Computed values

Task: estimate the r2SCAN result for the (001) facet of Rh-Pd compound Rh4Pd [Immm] (13.5 Å thin film).
Answer: electron work function 4.78 eV